Q: What does transition-state theory on r2SCAN+rVV10 (no better than guessing on published processes) give for the initial uptake of HfCl4 after the inhibitor aniline (100 Pa; a layer with a one-molecule gap in each cell wherever it stays) on bare C54-TiSi2(001) substrate against an amorphous SiO2 substrate with 4.1 × 10¹⁴ OH/cm² (precursor partial pressure 10 Pa) (remark: this method missed its lab check on sticking probabilities; first steps on ideal surfaces, not a film's selectivity; one patch of a glass that a learned potential made; the limits are for a further step that takes 1 s or no time; the slab has a lower form; this approach missed its lab check on selectivity; uptake on TiSi2(001) is rough)?
A: The lower limit of log10(uptake rate on TiSi2(001) / uptake rate on SiO2) at 150 °C is -11.1, the lower limit of log10(uptake rate on TiSi2(001) / uptake rate on SiO2) at 250 °C is -12.4, the lower limit of log10(uptake rate on TiSi2(001) / uptake rate on SiO2) at 350 °C is -13.2, the upper-bound log10 uptake-rate ratio TiSi2(001)/SiO2 at 150 °C is -3.6, the upper-bound log10 uptake-rate ratio TiSi2(001)/SiO2 at 250 °C is -3.8 and the upper-bound log10 uptake-rate ratio TiSi2(001)/SiO2 at 350 °C is -3.8.